DFT results

crystal & symmetry & theory & result \\
\hline
KNa$_3$S$_2$O$_8$ & P$\bar{3}$, trigonal & r²SCAN & static dielectric constant 6 \\
intermetallic Pd$_3$CuIn$_2$ & P$\bar{3}$m1, trigonal & PBEsol & atomic volume 16 Å³/atom \\
potassium chromium tin selenide (KCrSnSe$_4$) & Pm, monoclinic & r2SCAN+rVV10 & average electron effective mass 0.57 m₀ \\
MoAs$_2$Te$_2$ & P3m1, trigonal & r2SCAN+D4 & E$_{form}$ -0.2 eV/atom \\